Calculated properties

amorphous In-Ga-Zn oxide (In:Ga:Zn = 1:4:1), O atom (bonded to 2 In and 1 Ga; to 1 In and 2 Ga without the defect; 2.34 Å from the defect) at an O vacancy (charge +2; the missing O was bonded to 2 In and 1 Ga; nearest metals In at 2.3 Å, Ga at 2.7 Å, In at 2.8 Å, Ga at 3.1 Å and Ga at 3.3 Å)
functional: DFT-r2SCAN
remark: not checked against measurements; a learned potential made the glass; without the cell's charged background, about 0.2 eV higher per unit of positive charge; with the core hole its sign may differ
initial-state O 1s core-level binding energy shift relative to the O average in the defect-free film: -0.15 eV
O 1s BE shift (initial state only, same atom, defective minus pristine): 0.15 eV

amorphous gallium-zinc oxide (5:1 Ga:Zn), O atom (bonded to 2 Ga and 1 Zn; 3.89 Å from the defect) at interstitial H (charge -1; as a hydroxyl; nearest metals Ga at 2.4 Å, Ga at 2.5 Å, Ga at 2.5 Å, Ga at 2.6 Å and Zn at 2.6 Å)
functional: DFT-r2SCAN
remark: not checked against measurements; a learned potential made the glass; metals trap two of the electrons; includes a lasting rearrangement of the glass; without the cell's charged background, about 0.2 eV higher per unit of positive charge; with the core hole its sign may differ
initial-state O 1s core-level binding energy shift relative to the O average in the defect-free film: 0.17 eV
O 1s BE shift (initial state only, same atom, defective minus pristine): 0.14 eV